Computed values

Calculations on GaIn4IrLa in P4/mmm with r2SCAN meta-GGA (remark: metallic, and in good metals electrons carry most of the heat) yield a bulk/shear modulus ratio of 1.75, a longitudinal sound velocity of 3.96 km s⁻¹, a S-wave velocity VS of 2.25 km s⁻¹, an average speed of sound of 2.50 km s⁻¹, a ΘD of 261 K and a lower limit of lattice thermal conductivity of 0.57 W m-1 K-1.
With r2SCAN meta-GGA, we obtain for FeYC2 in Cc (remark: metallic, and in good metals electrons carry most of the heat) a bulk/shear modulus ratio of 1.66, a longitudinal sound velocity of 7.17 km s⁻¹, a S-wave velocity VS of 4.14 km s⁻¹, an average speed of sound of 4.60 km s⁻¹, a ΘD of 593 K and a lower limit of lattice thermal conductivity of 1.6 W m-1 K-1.
Calculations on Sc2TaCo2 in Immm with r2SCAN meta-GGA (remark: metallic, and in good metals electrons carry most of the heat) yield a bulk/shear modulus ratio of 2.80, a longitudinal sound velocity of 4.77 km s⁻¹, a S-wave velocity VS of 2.35 km s⁻¹, an average speed of sound of 2.63 km s⁻¹, a ΘD of 306 K and a lower limit of lattice thermal conductivity of 0.80 W m-1 K-1.
Calculations on Ta2SrO6 in C2/m with r2SCAN meta-GGA yield a bulk/shear modulus ratio of 1.96, a longitudinal sound velocity of 5.00 km s⁻¹, a S-wave velocity VS of 2.75 km s⁻¹, an average speed of sound of 3.07 km s⁻¹, a ΘD of 373 K and a lower limit of lattice thermal conductivity of 0.97 W m-1 K-1.
Calculations on ScZr4Te8 in R-3m with r2SCAN+rVV10 (remark: metallic, and in good metals electrons carry most of the heat) yield a bulk/shear modulus ratio of 1.53, a longitudinal sound velocity of 3.79 km s⁻¹, a S-wave velocity VS of 2.24 km s⁻¹, an average speed of sound of 2.48 km s⁻¹, a ΘD of 240 K and a lower limit of lattice thermal conductivity of 0.49 W m-1 K-1.
Calculations on GaRhSc in P-62m with r2SCAN meta-GGA (remark: metallic, and in good metals electrons carry most of the heat) yield a bulk/shear modulus ratio of 5.02, a longitudinal sound velocity of 4.81 km s⁻¹, a S-wave velocity VS of 1.91 km s⁻¹, an average speed of sound of 2.16 km s⁻¹, a ΘD of 252 K and a lower limit of lattice thermal conductivity of 0.73 W m-1 K-1.
With r2SCAN+rVV10, we obtain for MnHo6Te2 in P-62m (remark: metallic, and in good metals electrons carry most of the heat) a bulk/shear modulus ratio of 1.68, a longitudinal sound velocity of 3.47 km s⁻¹, a S-wave velocity VS of 2.00 km s⁻¹, an average speed of sound of 2.22 km s⁻¹, a ΘD of 222 K and a lower limit of lattice thermal conductivity of 0.47 W m-1 K-1.
With r2SCAN meta-GGA, we obtain for In4HfMg2 in Cmmm (remark: metallic, and in good metals electrons carry most of the heat) a bulk/shear modulus ratio of 1.90, a longitudinal sound velocity of 3.90 km s⁻¹, a S-wave velocity VS of 2.17 km s⁻¹, an average speed of sound of 2.41 km s⁻¹, a ΘD of 249 K and a lower limit of lattice thermal conductivity of 0.55 W m-1 K-1.
Calculations on V4O7F5 in P1 with r2SCAN+U yield a bulk/shear modulus ratio of 0.69, a longitudinal sound velocity of 4.84 km s⁻¹, a S-wave velocity VS of 3.41 km s⁻¹, an average speed of sound of 3.70 km s⁻¹, a ΘD of 474 K and a lower limit of lattice thermal conductivity of 1.2 W m-1 K-1.
With r2SCAN meta-GGA, we obtain for SnPt2CaSi in P4/nmm (remark: metallic, and in good metals electrons carry most of the heat) a bulk/shear modulus ratio of 3.44, a longitudinal sound velocity of 4.11 km s⁻¹, a S-wave velocity VS of 1.88 km s⁻¹, an average speed of sound of 2.12 km s⁻¹, a ΘD of 234 K and a lower limit of lattice thermal conductivity of 0.60 W m-1 K-1.
With r2SCAN meta-GGA, we obtain for NbTi5Sb2 in P-4m2 (remark: metallic, and in good metals electrons carry most of the heat) a bulk/shear modulus ratio of 2.02, a longitudinal sound velocity of 5.65 km s⁻¹, a S-wave velocity VS of 3.09 km s⁻¹, an average speed of sound of 3.44 km s⁻¹, a ΘD of 391 K and a lower limit of lattice thermal conductivity of 0.96 W m-1 K-1.
Calculations on Rh2V3Nb3 in R32 with r2SCAN meta-GGA (remark: metallic, and in good metals electrons carry most of the heat) yield a bulk/shear modulus ratio of 2.24, a longitudinal sound velocity of 6.36 km s⁻¹, a S-wave velocity VS of 3.37 km s⁻¹, an average speed of sound of 3.76 km s⁻¹, a ΘD of 452 K and a lower limit of lattice thermal conductivity of 1.2 W m-1 K-1.
Calculations on MnK3F6 in P2_1/c with r2SCAN+U yield a bulk/shear modulus ratio of 4.30, a longitudinal sound velocity of 4.26 km s⁻¹, a S-wave velocity VS of 1.80 km s⁻¹, an average speed of sound of 2.03 km s⁻¹, a ΘD of 237 K and a lower limit of lattice thermal conductivity of 0.67 W m-1 K-1.
With r2SCAN+rVV10, we obtain for In4CdP4Se in R3m a bulk/shear modulus ratio of 2.31, a longitudinal sound velocity of 4.62 km s⁻¹, a S-wave velocity VS of 2.42 km s⁻¹, an average speed of sound of 2.71 km s⁻¹, a ΘD of 272 K and a lower limit of lattice thermal conductivity of 0.60 W m-1 K-1.
Calculations on V8NbTa3 in P3m1 with r2SCAN meta-GGA (remark: metallic, and in good metals electrons carry most of the heat) yield a bulk/shear modulus ratio of 3.80, a longitudinal sound velocity of 5.38 km s⁻¹, a S-wave velocity VS of 2.38 km s⁻¹, an average speed of sound of 2.68 km s⁻¹, a ΘD of 324 K and a lower limit of lattice thermal conductivity of 0.93 W m-1 K-1.
With r2SCAN meta-GGA, we obtain for Ru2La2Ge in C2/c (remark: metallic, and in good metals electrons carry most of the heat) a bulk/shear modulus ratio of 4.43, a longitudinal sound velocity of 3.83 km s⁻¹, a S-wave velocity VS of 1.60 km s⁻¹, an average speed of sound of 1.80 km s⁻¹, a ΘD of 192 K and a lower limit of lattice thermal conductivity of 0.50 W m-1 K-1.
With r2SCAN meta-GGA, we obtain for Mo3W3B4 in Amm2 (remark: metallic, and in good metals electrons carry most of the heat) a bulk/shear modulus ratio of 1.76, a longitudinal sound velocity of 6.75 km s⁻¹, a S-wave velocity VS of 3.84 km s⁻¹, an average speed of sound of 4.27 km s⁻¹, a ΘD of 565 K and a lower limit of lattice thermal conductivity of 1.6 W m-1 K-1.
With r2SCAN meta-GGA, we obtain for Mn3S4 in P-1 a bulk/shear modulus ratio of 1.76, a longitudinal sound velocity of 5.11 km s⁻¹, a S-wave velocity VS of 2.91 km s⁻¹, an average speed of sound of 3.23 km s⁻¹, a ΘD of 365 K and a lower limit of lattice thermal conductivity of 0.88 W m-1 K-1.
With r2SCAN meta-GGA, we obtain for RhIrGa2 in P4/mmm (remark: metallic, and in good metals electrons carry most of the heat) a bulk/shear modulus ratio of 3.16, a longitudinal sound velocity of 4.96 km s⁻¹, a S-wave velocity VS of 2.34 km s⁻¹, an average speed of sound of 2.63 km s⁻¹, a ΘD of 328 K and a lower limit of lattice thermal conductivity of 0.94 W m-1 K-1.
With r2SCAN meta-GGA, we obtain for ScTaN2 in P63/mmc a bulk/shear modulus ratio of 1.38, a longitudinal sound velocity of 7.64 km s⁻¹, a S-wave velocity VS of 4.64 km s⁻¹, an average speed of sound of 5.12 km s⁻¹, a ΘD of 692 K and a lower limit of lattice thermal conductivity of 1.9 W m-1 K-1.
Calculations on IrCa2SrO5 in Immm with r2SCAN meta-GGA yield a bulk/shear modulus ratio of 2.20, a longitudinal sound velocity of 6.09 km s⁻¹, a S-wave velocity VS of 3.24 km s⁻¹, an average speed of sound of 3.62 km s⁻¹, a ΘD of 453 K and a lower limit of lattice thermal conductivity of 1.2 W m-1 K-1.
With r2SCAN meta-GGA, we obtain for Na3B7O12 in P-1 a bulk/shear modulus ratio of 1.44, a longitudinal sound velocity of 5.69 km s⁻¹, a S-wave velocity VS of 3.42 km s⁻¹, an average speed of sound of 3.78 km s⁻¹, a ΘD of 512 K and a lower limit of lattice thermal conductivity of 1.4 W m-1 K-1.
With r2SCAN+rVV10, we obtain for AsS2 in C2 a bulk/shear modulus ratio of 2.09, a longitudinal sound velocity of 3.21 km s⁻¹, a S-wave velocity VS of 1.73 km s⁻¹, an average speed of sound of 1.94 km s⁻¹, a ΘD of 201 K and a lower limit of lattice thermal conductivity of 0.45 W m-1 K-1.
With r2SCAN meta-GGA, we obtain for LuCa2SbO6 in R-3 a bulk/shear modulus ratio of 1.84, a longitudinal sound velocity of 6.53 km s⁻¹, a S-wave velocity VS of 3.67 km s⁻¹, an average speed of sound of 4.08 km s⁻¹, a ΘD of 516 K and a lower limit of lattice thermal conductivity of 1.4 W m-1 K-1.